DFT results

| crystal | space group | system | functional | workfunction [eV] |
|---|---|---|---|---|
| GaPtZrLi (110) | #216 | t_film = 6.7 Å | HSE06 | 3.4 |